r²SCAN ΔSCF gives the mean line of the regular Zr atoms 3 to 5.5 Å from the metal in the amorphous ZrO2 in a stack of TiN(001)/a-ZrO₂/TiN(001) MIM structure with 5.2 added oxygen atoms per nm² (remark: one small model of the interface; the oxide's binding energies are probably too high) a difference of the Zr 3d binding energy from that of gaseous ZrF4 (the solid's counted from the Fermi level, and the gas's from the vacuum level) of -9.12 eV.